Calculated properties

PBEsol gives Al₅Ga₂P₇ in R3m, #160 a hole effective mass (harmonic mean over directions) of 0.319 m₀, an arithmetic mean of the Voigt and Reuss shear moduli of 47.72 GPa, a Young's modulus E in the Hill approximation of 120.9 GPa, an elastic constant C11 of 159.3 GPa and an elastic constant C12 of 54.87 GPa.